First-principles data

* antiparallel 2L SnS2 at the AbC AcB → AbC BaC sliding midpoint, out-of-plane pressure of 1 GPa, stacking labeled bottom to top, anions in uppercase: rev-vdW-DF2 (remark: not checked against measurements; sensitive to the choice of valence shells) energy (enthalpy) with respect to AbC AcB stacking 29.56 meV per unit cell, spacing of the atomic planes bounding the van der Waals gap 2.914 Å
* a 4-atom Cu cluster on monolayer WS2, unreacted with the surface: GGA-PBEsol (remark: the same calculation in r2SCAN+rVV10 missed its lab check) energy of the heaped or upright form less the flat-lying form 0.07 eV
* InP, Au_In, chemical potentials referenced to the elemental phases: rev-vdW-DF2 with HSE06 band edges (remark: not checked against measurements) midgap formation energy 1.81 eV, lowest-formation-energy charge state at midgap -1 e
* free pair of neutral indium and tellurium atoms, lowest-energy electronic state found: scalar-relativistic r²SCAN E_HOMO at R = 0.8 Å -2.95 eV, E_HOMO at R = 0.9 Å -2.05 eV, E_HOMO at R = 1 Å -2.29 eV, E_HOMO at R = 1.1 Å -2.76 eV, E_HOMO at R = 1.2 Å -3.24 eV, E_HOMO at R = 1.3 Å -3.68 eV
* a-Si3N4 with 4.3 NH2/nm² and 4.3 NH/nm², bis(ethylcyclopentadienyl)ruthenium adsorbed on a full inhibitor layer of trichloro(propyl)silane (bound by Si(nPr)Cl3 + H* → SiC3H7Cl2* + HCl; 2.6 per nm²), supercell area of 1.16 nm²: HSE06-D3(BJ)//r²SCAN+rVV10 (remark: not checked against measurements; one patch of a glass that a learned potential made; the slab has a lower form) ΔE_ads for the molecularly adsorbed state (negative = stable) -0.90 eV
* V_O in amorphous In-Ga-O (In:Ga = 3:1 at. ratio), sample #2, 180 atoms: DD-PBE0 + transition-state theory with r²SCAN prefactors (remark: a learned potential made the glass; not checked against measurements) E_a(D) of the defect (q = +2, 100–400 °C) 1.74 eV, log10 of the frequency factor D_0 for diffusion in cm²/s, charge +2, 100–400 °C -0.6
* alpha-quartz SiO2 [P3_221, #154], nearest-neighbor N_O–F_i pair, global-minimum configuration found for each charge state: r2SCAN meta-GGA (remark: the supercell may bias an open shell's anisotropy; not checked against measurements) dΔE_f/dε for (001) in-plane biaxial strain (positive in tension), q = +1, ε_F = 0 at the VBM -34 meV/%, dE_f/dε for uniaxial stress ∥ [100] (ε > 0 in tension, q = +1, E_F = E_VBM, min. over orientations) -22 meV/%, upper limit over orientations of the formation energy vs. tensile strain slope, uniaxial stress along [100], charge +1, Fermi energy at the valence band edge -3 meV/%
* amorphous 1:4:1 indium-gallium-zinc oxide, O atom (bonded to 2 In and 1 Ga at 1.83 to 2.09 Å), defect-free, melt-quenched sample 2: LAK on r²SCAN geometries (remark: such values missed their lab check; a learned potential made the glass) ¹⁷O quadrupole coupling constant (C_Q) 4.79 MHz